[r²SCAN] BaMgCdBiSb (P2/m): bulk modulus K = 38 GPa
[r²SCAN+rVV10] Mg₂CdTe₃ (Imm2): bulk modulus K = 40 GPa
[r²SCAN] ZnHf₂Zr₃Ta₂O₁₆ (P1): bulk modulus K = 190 GPa
[r²SCAN+rVV10] MgSe₂O₅ (Pbcn): bulk modulus K = 68 GPa